Sc3IrGa5 [P-62m, No. 189]
functional: r²SCAN
principal component of the electric field gradient at the iridium site: -4.12 ×10²¹ V/m²
(V_xx − V_yy)/V_zz at the Ir site: 0.00

MgMnSe2 [R3m, No. 160]
functional: r2SCAN + SOC
orbital magnetic moment of manganese with spins along the b axis: 0.013 μ_B
local orbital moment on Mn with [1 0.50 0.46] as the spin quantisation axis: 0.012 μ_B

film of Ia-3d Y3Al5O12(110) on F-43m AlSb(110)
functional: r2SCAN+rVV10
work of separation W_sep: 1.13 J/m²
potential step due to the interface dipole: -1.32 eV

YPt2Si2 [I4/mmm]
functional: r²SCAN
energy of the lowest plasmon mode: 15.12 eV

Ag2PF6 [C2/c]
functional: r²SCAN
(V_xx − V_yy)/V_zz at the Ag site: 0.13

rock-salt lead telluride, Pb on the Te site (Pb(Te))
functional: HSE
ZPL position for electron capture by a center of charge -1: 0.62 eV
reorganisation energy λ for electron capture by a centre of charge -1: 0.11 eV
E_em (radiative e⁻ capture, initial charge -1): 0.51 eV
300 K emission peak width (FWHM) for capture of a CBM electron by the -1 charge state: 0.17 eV

RaCuO2 [Cmcm, No. 63]
functional: r2SCAN shifted to the HSE06 gap
V_d: 7.4

CaTiIr2Si [I-4m2, No. 119]
functional: r²SCAN
principal component of the electric field gradient at the iridium site: -32.5 ×10²¹ V/m²
(V_xx − V_yy)/V_zz at the Ir site: 0.69
magnitude of the Ir quadrupole coupling constant: 642 MHz
maximum iridium nuclear quadrupole resonance (NQR) frequency: 345 MHz

Fe2Pd9Sb [P4/mmm]
functional: r2SCAN + SOC
iron orbital moment m_orb for S ∥ c: 0.064 μ_B
Fe orbital moment for magnetization along [110]: 0.064 μ_B

γ-TeO2 [P212121], Te vacancy
functional: HSE
E(+1/0) - E_VBM: 0.71 eV
E_CBM - E(+1/0): 3.54 eV
E(0/-4) - E_VBM: 1.88 eV
E_CBM - E(0/-4): 2.36 eV

Ca2MgBi2 [Cmc2_1, No. 36], hole carriers
functional: HSE06 + SOC
thermopower at 900 K for a doping level of 1e+18 cm⁻³: 0 μV K⁻¹

SrCuScS3 [Cmcm, No. 63], hole carriers
functional: HSE06 + SOC
thermopower at 600 K for a doping level of 1e+18 cm⁻³: 615 μV K⁻¹
thermopower at 600 K for a doping level of 1e+19 cm⁻³: 418 μV K⁻¹
thermopower at 600 K for a doping level of 1e+20 cm⁻³: 237 μV K⁻¹
thermopower at 600 K for a doping level of 1e+21 cm⁻³: 100 μV K⁻¹